DFT results

B4Be2F4H3N5 (space group No. 143) was studied in DFT-HSE06, where its HSE06 hole complexity factor equals 6.4, its HSE06 hole effective mass along the lightest direction equals 0.63 mₑ, its HSE06 minimum direct VB1–VB2 splitting near the VBM equals 2.61 eV, its assured N_v*K* for holes (HSE06) equals 5.5 and its assured HSE06 hole DOS effective mass equals 2.81 mₑ.
As4Cd2SiSn (space group No. 82) was studied in DFT-HSE06, where its HSE06 hole complexity factor equals 1.1, its HSE06 hole effective mass along the lightest direction equals 0.34 mₑ, its HSE06 hole effective mass along the heaviest direction equals 0.52 mₑ, its HSE06 minimum direct VB1–VB2 splitting near the VBM equals 0.08 eV, its assured N_v*K* for holes (HSE06) equals 1.1 and its assured HSE06 hole DOS effective mass equals 0.46 mₑ.
TiSnO3 (space group P6322) was studied in DFT-HSE06, where its HSE06 hole complexity factor equals 1.0, its HSE06 hole effective mass along the lightest direction equals 0.47 mₑ, its HSE06 hole effective mass along the heaviest direction equals 0.49 mₑ, its HSE06 minimum direct VB1–VB2 splitting near the VBM equals 0.63 eV, its assured N_v*K* for holes (HSE06) equals 1.0 and its assured HSE06 hole DOS effective mass equals 0.46 mₑ.
Within DFT-HSE06, CuAu-I ordered In0.5Ga0.5As is found to have a HSE06 hole complexity factor of 0.8, a HSE06 hole effective mass along the lightest direction of 0.27 mₑ, a HSE06 hole effective mass along the heaviest direction of 0.50 mₑ, a HSE06 minimum direct VB1–VB2 splitting near the VBM of 0.10 eV, an assured N_v*K* for holes (HSE06) of 0.8 and an assured HSE06 hole DOS effective mass of 0.27 mₑ.
Within DFT-HSE06, Se2TeZr (space group No. 11) (carriers: both) is found to have a HSE06 hole complexity factor of 3.9, an assured N_v*K* for holes (HSE06) of 3.9, a HSE06 minimum direct VB1–VB2 splitting near the VBM of 0.43 eV, a directional contrast between electrons and holes in HSE06 of 95.2 and a larger of the average electron and hole effective masses in HSE06 of 0.39 mₑ.
MoSiN4 (space group R3m) was studied in DFT-HSE06, where its HSE06 hole complexity factor equals 4.5, its HSE06 hole effective mass along the lightest direction equals 0.46 mₑ, its HSE06 hole effective mass along the heaviest direction equals 48.66 mₑ, its HSE06 minimum direct VB1–VB2 splitting near the VBM equals 1.46 eV, its assured N_v*K* for holes (HSE06) equals 4.5 and its assured HSE06 hole DOS effective mass equals 1.85 mₑ.
Within DFT-HSE06, AuK (space group No. 225) is found to have a HSE06 hole complexity factor of 14.9, a HSE06 hole effective mass along the lightest direction of 2.01 mₑ, a HSE06 hole effective mass along the heaviest direction of 2.01 mₑ, a HSE06 minimum direct VB1–VB2 splitting near the VBM of 1.24 eV, an assured N_v*K* for holes (HSE06) of 12.1 and an assured HSE06 hole DOS effective mass of 10.41 mₑ.
Within DFT-HSE06, Pb2TeI2 (space group R-3m) is found to have a HSE06 hole complexity factor of 1.1, a HSE06 hole effective mass along the lightest direction of 0.25 mₑ, a HSE06 hole effective mass along the heaviest direction of 1.25 mₑ, a HSE06 minimum direct VB1–VB2 splitting near the VBM of 0.58 eV, an assured N_v*K* for holes (HSE06) of 1.1 and an assured HSE06 hole DOS effective mass of 0.37 mₑ.
GeMoN4 (space group No. 160) was studied in DFT-HSE06, where its HSE06 hole complexity factor equals 3.6, its HSE06 hole effective mass along the lightest direction equals 0.45 mₑ, its HSE06 hole effective mass along the heaviest direction equals 0.67 mₑ, its HSE06 minimum direct VB1–VB2 splitting near the VBM equals 1.27 eV, its assured N_v*K* for holes (HSE06) equals 3.2 and its assured HSE06 hole DOS effective mass equals 1.22 mₑ.
C4MgSi4 (space group No. 166) was studied in DFT-HSE06, where its HSE06 hole complexity factor equals 7.7, its HSE06 hole effective mass along the lightest direction equals 0.19 mₑ, its HSE06 hole effective mass along the heaviest direction equals 3.25 mₑ, its HSE06 minimum direct VB1–VB2 splitting near the VBM equals 0.92 eV, its assured N_v*K* for holes (HSE06) equals 7.7 and its assured HSE06 hole DOS effective mass equals 1.95 mₑ.
As6Ba3Cd5Mg (space group No. 157) was studied in DFT-HSE06, where its HSE06 hole complexity factor equals 0.9, its HSE06 hole effective mass along the lightest direction equals 0.27 mₑ, its HSE06 hole effective mass along the heaviest direction equals 0.58 mₑ, its HSE06 minimum direct VB1–VB2 splitting near the VBM equals 0.07 eV, its assured N_v*K* for holes (HSE06) equals 0.9 and its assured HSE06 hole DOS effective mass equals 0.30 mₑ.
GeIn2MgN4 (space group No. 82) was studied in DFT-HSE06, where its HSE06 hole complexity factor equals 3.3, its HSE06 hole effective mass along the lightest direction equals 1.15 mₑ, its HSE06 hole effective mass along the heaviest direction equals 1.38 mₑ, its HSE06 minimum direct VB1–VB2 splitting near the VBM equals 0.01 eV, its assured N_v*K* for holes (HSE06) equals 3.3 and its assured HSE06 hole DOS effective mass equals 2.88 mₑ.